DFT results

FeRh₃Zr₈ [C222] was studied in DFT-r2SCAN, where its zirconium 4d occupation number per atom equals 3.0, its band center ε_4d − EF of occupied Zr states equals -1.65 eV, its iron 3d occupation number per atom equals 6.7, its band center ε_3d − EF of occupied Fe states equals -2.52 eV, its rhodium 4d occupation number per atom equals 8.3 and its band center ε_4d − EF of occupied Rh states equals -3.12 eV.

Within DFT-r2SCAN, PtRhZr₆ [R3̄] is found to have a plasma energy of 3.55 eV, a Fermi velocity vF (rms) of 2.92 ×10⁵ m/s, a resistivity–mean free path product (ρλ) of 12.2 ×10⁻¹⁶ Ω m², an ωp,min of 3.34 eV, a ħω_p (max) of 3.64 eV and a ρλ product along the best axis of 11.8 ×10⁻¹⁶ Ω m².